triclinic Ca2Zr2PbGeO10 (P1) was studied in HSE06 hybrid DFT (remark: doubtful: it includes the strain energy of another functional's geometry), where its formation energy referenced to the P-1 phases of CaZrGeO5 and CaZrPbO5 equals 21.47 meV per atom.